Calculated properties

- α-quartz SiO2(0001) with 9.7 geminal silanols per nm², reacted NH (turned into H2NO (with OH from the slab, on Si)), coverage 0.70 per nm²: r2SCAN on r2SCAN+rVV10 geometries (remark: other products may be lower) shift of the vacuum level by the adsorbate (relative to the adsorbate-free surface) -0.20 eV